First-principles data

Q: What does DFT-r2SCAN give for S on C's site in C in Fd-3m (net spin 0 μB at charge 0 and 1 μB at charge -1) (remark: one charge would lose its carrier to a band; this method missed its lab check)?
A: The transition level above valence band (0/-1) is 4.43 eV and the transition level below conduction band (0/-1) is -0.07 eV.

Q: What does DFT-HSE06 give for Ta_Sc in C-type Sc2O3 (on the 24d site with 6 O neighbours at a mean 2.12 Å) (remark: spin-orbit coupling matters here, and is left out; less sure for a partly filled d or f shell; a charge may not be stable; the host's gap may be too narrow)?
A: The transition level above valence band (+2/+1) is 4.66 eV, the transition level below conduction band (+2/+1) is 1.06 eV, the transition level above valence band (+1/0) is 4.82 eV, the transition level below conduction band (+1/0) is 0.90 eV, the transition level above valence band (-1/-2) is 5.60 eV and the transition level below conduction band (-1/-2) is 0.12 eV.